Calculated properties

1. ruthenium metal (Ru) (P6₃/mmc, hexagonal), Ga replacing Ru at the I2 fault, (0001) plane,: DFT (r2SCAN) (remark: this method missed its lab check; the reference site may not be converged) change in fault energy per 1% of sites, estimated for a dilute random solid solution -27.2 mJ/m²